DFT results

glassy CaMgSi2O6, reaction Si-O + HF → Si-F + H-O of one molecule with one Si-O bond, at one 1.67 Å bond picked as typical, with the attacked Si bonded to 4 O, and the leaving O to 2 Si and 1 Ca at angles of 88° and 111° to the bond by rev-vdW-DF2 on r2SCAN+rVV10 geometries (remark: barely checked against measurements; a learned potential made the glass; other bonds change too; probably about 0.2 eV too low, to judge by coupled cluster on molecules; the search is unsure in glasses with a metal; includes the molecule's move from another atom, where it may react more easily) -> barrier height from the molecule's lowest-energy configuration adjacent to the bond 1.07 eV
α-cristobalite SiO2(101) with 4.9 single silanols per nm², reaction O-Al(OMe)2* + H2O → O-Al(OH)(OMe)* + MeOH (co-reactant's ligand exchange; following O-H* + Al(OMe)3 → O-Al(OMe)2* + MeOH; the grafted Al is bonded to one O and one OH of the surface), 1.63 nm² cell by HSE06-D3(BJ)//r2SCAN+rVV10 (remark: r2SCAN+rVV10 missed its lab check on barriers) -> activation energy from the adsorbed state 0.36 eV, saddle-point energy relative to the reactant asymptote -0.62 eV, reverse barrier from the adsorbed products 0.13 eV
Si0.5Ge0.5(100)-2×1 with one H saturating the dangling bond of each dimer atom, etch step (*Ge)2(*SiH)Ge• + CH3Cl(g) → (*Ge)2(*SiH)GeCl + CH3(g) (the dangling bond taking Cl from CH3Cl), 1.22 nm² cell by RPBE//r2SCAN+rVV10 (remark: r2SCAN+rVV10 missed its lab check on barriers; one random arrangement of the alloy; semilocal DFT tends to lower or remove radicals' barriers) -> activation energy from the adsorbed state 0.32 eV, saddle-point energy relative to the separated-reactant asymptote 0.51 eV, reverse barrier from the adsorbed products 0.29 eV, max(E_later − E_earlier) over all pairs of states on the reaction pathway, desorption included 0.51 eV
Ge(001)-(2×1) with all other surface sites capped by Cl, reaction SbH3(g) → SbH2* + H* (dissociative adsorption) at the two atoms of one dimer (bare Ge and bare Ge), 2.56 nm² cell by HSE06-D3(BJ)//r2SCAN+rVV10 with a ωB97M-V cluster correction (remark: r2SCAN+rVV10 missed its lab check on barriers) -> activation energy from the adsorbed state 1.10 eV, ΔE_TS with reactants at infinite separation as reference -0.31 eV, reverse barrier 1.97 eV
hydrogen-terminated silicon (110) with one Si-H bond per top-layer atom, etch step (*Si)SiF3 → *SiF + SiF2(g) (SiF2 leaving; once the site has reacted with 2 HF), 1.25 nm² cell by HSE06-D3(BJ)//r2SCAN+rVV10 (remark: r2SCAN+rVV10 missed its lab check on barriers; a lower path may exist) -> reaction barrier height 1.88 eV
glassy WO3, reaction W-O + H2O → W-OH + H-O of one molecule with one W-O bond, at one 1.94 Å bond picked as typical, with the attacked W bonded to 6 O, and the leaving O to 2 W at an angle of 121° to the bond by PBE0-D3(BJ) on r2SCAN+rVV10 geometries (remark: barely checked against measurements; a learned potential made the glass; other bonds change too; its cells are open ones, with large voids; probably about 0.2 eV too low, to judge by coupled cluster on molecules; the search is unsure in glasses with a metal; the highest of 2 saddles; includes the molecule's move from another atom, where it may react more easily; a higher saddle may lie on the way) -> barrier height from the molecule's lowest-energy configuration adjacent to the bond 1.37 eV
β-Si3N4(0001) with 6.0 NH2 and 6.0 NH per nm², reaction N-H* + TiF4 → N-TiF3* + HF (first ligand exchange), 1.50 nm² cell by r2SCAN+rVV10 (remark: this method missed its lab check on barriers) -> activation energy from the adsorbed state 1.42 eV, saddle-point energy relative to the reactant asymptote 0.15 eV, reverse barrier from the adsorbed products 0.01 eV, overall barrier E_b (biggest climb from any state to a downstream state, up to and including desorption) 1.70 eV
Al(111) surface, no adsorbates or surface termination groups, reaction NH2* → NH* + H* (ligand's decomposition on a metal; following NH3 → NH2* + H), 1.10 nm² cell by RPBE//r2SCAN+rVV10 (remark: not checked against measurements) -> forward activation energy 1.30 eV, reverse barrier 1.43 eV